Si(110), with one H on each top Si atom, etch step (*Si)(*SiH)2SiH + HF(g) + H2O(g) → (*Si)(*SiH)SiHF + *SiH2 + H2O(g) (HF breaking the Si-Si chain bond, with H2O as the proton's relay), 1.25 nm² cell
functional: transition-state theory on HSE06-D3(BJ)//r2SCAN+rVV10
remark: r2SCAN+rVV10 missed its lab check on barriers; a lower path may exist
log10 of the rate constant in s⁻¹ for reaction from the adsorbed state at 25 °C: -25.3
log10 of the rate constant in s⁻¹ for reaction from the adsorbed state at 250 °C: -10.0
log10 of the rate constant in s⁻¹ for reaction from the adsorbed state at 600 °C: -2.0